(0001) facet of hexagonal wurtzite ZnO hydroxylated to 5.6 bridging OH sites per nm², band of the antisymmetric Si-C stretch of CH3 bonded to Si (mixed with the rock of CH3 bonded to Si; 2 modes per cell) at the reacting site after the step O-H* + SiMe3(NMe2) → O-SiMe3* + HNMe2, cell area 1.1 nm² by r²SCAN+rVV10 (remark: such values missed their lab check in r2SCAN+rVV10; the slab has an unscreened polarization field; the product may have lower forms) -> intensity-weighted mean harmonic frequency 669 1/cm, harmonic vibrational frequency upon H-to-D isotopic substitution 549 1/cm
α-cristobalite SiO2(101) with 4.9 single silanols per nm², band of the Si-O stretch of OH bonded to Hf and Si (mixed with the torsion of OH bonded to Si; 2 modes per cell) at the reacting site before the step Hf-O-H* + Hf(NMe2)4 → Hf-O-Hf(NMe2)3* + HNMe2 (earlier: HfCl4 binds at O-H and loses Cl as HCl, then H2O replaces the grafted group's Cl with OH, releasing HCl (three times)), 1.6 nm² cell by rev-vdW-DF2 (remark: such values missed their lab check in r2SCAN+rVV10) -> intensity-weighted mean harmonic frequency 821 1/cm